{"formula": "dissociation of adsorbed OH into adsorbed H and O on the Si-terminated (112) surface of tetragonal MoSi₂ precovered with 7.3 O per nm²", "case": "surface cell area 1.24 nm²", "xc": "RPBE//rev-vdW-DF2", "remark": "not checked against measurements; the surface itself rearranges; the layer rearranges into a lower form than its reference; the layer has a lower arrangement that the search missed; may include a further rebuilding of the surface; the products may have a lower form, or attract", "reaction energy E_rxn, non-interacting separate adsorbates [eV]": -0.46}